DFT results

VAg8 (space group I4/mmm) / DFT (r2SCAN) / cell volume per atom: 17 Å^3/atom